DFT results

the (433) twin boundary in C11b MoSi2
functional: r2SCAN meta-GGA
minimum Mo-Mo internuclear distance: 2.97 angstrom
d<sub>min</sub>(Mo-Si): 2.39 angstrom
minimum Si-Si internuclear distance: 2.44 angstrom

(22-41) twin interface in WC-type MoP
functional: r2SCAN meta-GGA
minimum Mo-Mo internuclear distance: 2.78 angstrom
d<sub>min</sub>(Mo-P): 2.27 angstrom
minimum P-P internuclear distance: 2.65 angstrom

Σ53 (950)[001] symmetric tilt grain boundary in bcc Mo
functional: r2SCAN meta-GGA
minimum Mo-Mo internuclear distance: 2.42 angstrom

MoP<sub>4</sub> [C2/c, no. 15]
functional: rev-vdW-DF2
closest Mo–Mo separation: 3.204 angstrom
shortest Mo-P interatomic distance: 2.392 angstrom
closest P–P separation: 2.210 angstrom